{"compound": "Ba2Si6Sr", "space_group": "C2/m, #12", "method": "GGA-PBEsol", "incompressibility [GPa]": 57}
{"compound": "B1 calcium selenide", "method": "SevenNet-0 (machine-learned potential)", "incompressibility [GPa]": 45, "observed": "bulk modulus 51 GPa"}
{"compound": "Ge2Hf3N8Si", "space_group": "Pm, #6", "method": "PET-MAD-S 1.6+D3(BJ) (machine-learned potential)", "incompressibility [GPa]": 156}
{"compound": "ZrTiNbN3", "space_group": "Imm2", "method": "PET-OMAD-S (machine-learned potential)", "incompressibility [GPa]": 262}
{"compound": "NbP3Ta2", "space_group": "P-62m, #189", "method": "PET-OMat-S (machine-learned potential)", "incompressibility [GPa]": 197}
{"compound": "AsNbP", "space_group": "C2/m, #12", "method": "PET-OMat-S+D3(BJ) (machine-learned potential)", "incompressibility [GPa]": 130}
{"compound": "ordered Sc0.5In0.5N", "space_group": "P4/mmm, #123", "method": "PET-OMAD-S+D3(BJ) (machine-learned potential)", "incompressibility [GPa]": 199}
{"compound": "Ca3Ag3AsP2", "space_group": "P-6", "method": "PET-MAD-S 1.6 (machine-learned potential)", "incompressibility [GPa]": 67}